DFT results

compound	space group	system	method	ΔE$_{f}$ [eV per atom]	measured
Cr$_{2}$Ge	I4/mcm	-	DFT-r2SCAN	0.1	-
calcium arsenide (Ca$_{3}$As$_{2}$)	Fddd	spin polarisation off	r2SCAN+rVV10	-1.2	-
Ni2WO5	P-1	-	r2SCAN+U	-1.7	-
AlSn$_{3}$Sb$_{3}$	P3m1	-	r2SCAN+rVV10	-0.1	-
IrWO$_{5}$	P2$_{1}$	-	r2SCAN+rVV10	-1.7	-
metaboric acid (HBO$_{2}$)	P2$_{1}$2$_{1}$2$_{1}$	-	DFT-r2SCAN	-2.0	HBO2 (phase not stated): formation enthalpy = -794.25 kJ/mol, or -2.058 eV/atom (298.15 K)
CuGa$_{2}$VN$_{4}$	Pm	-	DFT-r2SCAN	-0.5	-
KSr$_{5}$Ti$_{4}$V$_{2}$N$_{12}$	P4mm	-	DFT-r2SCAN	-1.4	-
Bi$_{3}$InSe$_{6}$	P3m1	-	r2SCAN+rVV10	-0.5	-
V$_{5}$Fe$_{2}$Si	Pn-3m	-	DFT-r2SCAN	-0.2	-
Pt$_{3}$AgO	P2/m	-	DFT-r2SCAN	-0.2	-
TiRu$_{2}$P$_{3}$	P2$_{1}$/m	-	r2SCAN+rVV10	-0.8	-
Zn$_{2}$PN$_{3}$	Cc	-	DFT-r2SCAN	-0.5	-
AuRhGe2S6	Pbcn	-	r2SCAN+rVV10	-0.3	-
RuIrTaSe$_{6}$	Pmn2$_{1}$	-	DFT-r2SCAN	-0.6	-
SrIn$_{2}$SnN$_{4}$	P3$_{1}$21	-	DFT-r2SCAN	-0.2	-
Ni$_{2}$SiTe$_{4}$	C2/m	-	r2SCAN+rVV10	0.0	-
Sr$_{3}$Tm$_{2}$Si$_{5}$	P2$_{1}$/m	-	DFT-r2SCAN	-0.6	-
La$_{2}$NiO$_{5}$	Pc	-	r2SCAN+U	-2.6	-
Y$_{2}$PtSe$_{4}$	C2/m	-	r2SCAN+rVV10	-1.6	-
MgB$_{3}$N$_{3}$Se	P-3	-	DFT-r2SCAN	-1.4	-
GeSi$_{2}$Se$_{6}$	Cmce	-	r2SCAN+rVV10	-0.4	-
MgAgGa$_{3}$Sb$_{4}$	P-43m	-	r2SCAN+rVV10	-0.1	-
AgMnSbO$_{4}$F$_{2}$	P2$_{1}$/c	-	r2SCAN+U	-1.7	-
NiCoMoS4	P3m1	-	r2SCAN+rVV10	-0.6	-
Cu$_{2}$RhO$_{2}$F	R-3m	-	DFT-r2SCAN	-0.9	-
Ti$_{6}$IrCu	I4/mmm	-	DFT-r2SCAN	-0.3	-
NiScAlS$_{4}$	P2/m	-	r2SCAN+rVV10	-1.3	-
V$_{2}$Mn$_{3}$Al	P-3m1	spin polarisation off	DFT-r2SCAN	-0.1	-
Ta2Si	I4/mcm	no spin	DFT-r2SCAN	-0.6	Ta2Si (I4/mcm): formation enthalpy = -127 kJ/mol, or -0.438 eV/atom (298 K)
rock-salt LiCl	Fm-3m	-	r2SCAN0	-2.1	formation enthalpy = -2.124 eV/atom (298 K)
Ga$_{2}$MoO$_{6}$	Pbcn	-	DFT-r2SCAN	-2.0	-